DFT results

Formula & Symmetry & System & Method & Remark & Li local moment for q = +3 (PAW sphere) [μ_B] & Li local moment for q = +2 (PAW sphere) [μ_B] & Li local moment for q = 0 (PAW sphere) [μ_B] \\
\hline
ZrO2 & P42/nmc & Li on Zr's site & r2SCAN meta-GGA & the spin is unsure; this charge state isn't settled & 0.00 & 0.00 & 0.00 \\